Calculated properties

PtBa6As2 (P-1), Pd replacing Pt, 1 out of 4
functional: HSE06
substitutional energy: 0.56 eV

Sn4IrNi3La2 (C222), Al replacing Sn (site 2 of 3), 1 out of 12
functional: r2SCAN
substitutional energy: -0.07 eV

TaHf3Sc4N8 (R-3m), Zr replacing Hf, 1 out of 6
functional: HSE06
substitutional energy: -0.03 eV

Zn2CuAu (Pmmn), Co replacing Cu, 1 out of 8
functional: PBEsol
substitutional energy: 0.39 eV